Computed values

DFT (PBEsol) predicts that the band of the Si-O stretch of OH bonded to Si (mixed with the motion of the slab's own bonds; the lower in wavenumber of 2 such; one mode per cell) at the reacting site before the step O-H* + O-MoOCl3* → (O)2MoOCl2* + HCl (earlier: MoOCl4 binds at O-H and loses Cl as HCl) on a-SiO2 terminated by OH at an areal density of 4.1 nm⁻² (simulation cell of 1.5 nm²) (remark: such values missed their lab check in r2SCAN+rVV10; one small patch, and a learned potential made the glass) has a harmonic normal-mode frequency of 911 cm^-1.